Formula, Space group, Theory, Calculated VBM–CBM gap [eV]
Ag2InF5, #63, GW (G₀W₀@HSE06), 4.53